Computed values

| compound | symmetry | case | theory | remark | result | experimental value |
|---|---|---|---|---|---|---|
| Cd3Au | #185 | - | r2SCAN | - | theoretical density 10.65 g/cm^3; signed distance to the hull of all other phases (positive above) -16 meV atom⁻¹; cohesive energy of the solid 1.83 eV per atom; electronic density of states at the Fermi level N(EF) 0.20 per eV per atom | density 10.88 g/cm³ (Cu3P type, X-ray density, X-ray diffraction) |
| Ga2Li2SiS6 | #43 | - | r2SCAN+rVV10 | - | formation energy -1.0 eV per atom | - |
| Pt8Au | P-3m1 | - | r2SCAN+rVV10 | the magnetic order is undecided | maximum local moment m_max 0.27 μ_B; magnetization 0.15 T; absolute DOS spin polarization at EF 13 %; energy by which FM order is favored over the best competing order 0.0 meV per magnetic atom | - |
| Zn3Ba2F10 | #12 | - | r2SCAN | - | theoretical density 5.37 g/cm^3; signed distance to the hull of all other phases (positive above) -1 meV atom⁻¹; cohesive energy of the solid 4.41 eV per atom | - |
| WLu6O12 | #148 | - | DD-RSH-CAM with spin-orbit coupling | - | theoretical electronic band gap 5.4 eV | - |
| layered perovskite Sr2RuO4 | I4/mmm | - | r2SCAN | - | minimum plasma frequency over all directions 0.53 eV; largest principal plasma frequency 3.04 eV; a-axis plasma frequency 3.04 eV; ωp (E ∥ b) 3.04 eV; Drude plasma frequency for E ∥ c 0.53 eV; rms Fermi velocity 3.94 10⁵ m/s | - |
| Ca4CdS5 | R3m | - | DD-r2SCANH with spin-orbit coupling | - | difference between the lowest direct and fundamental band gaps (E_dir − Eg) in DD-r2SCANH 0.00 eV | - |
| PbSbO2Cl | #63 | - | r2SCAN+rVV10 | - | net magnetic moment μ 0.0 μB per atom | - |
| VO5As | #9 | - | r2SCAN | - | net magnetic moment μ 0.0 μB per atom | - |
| Zn2HgMg2S5 | #119 | - | r2SCAN | - | theoretical density 4.08 g/cm^3; signed distance to the hull of all other phases (positive above) 35 meV atom⁻¹; cohesive energy of the solid 3.22 eV per atom | - |
| TiZr5N6 | #12 | (131) surface plane | r2SCAN | - | surface energy 1.5 J/m² | - |
| CuSr2TeO6 | #87 | (100) surface plane | r2SCAN | - | surface energy 1.2 J/m² | - |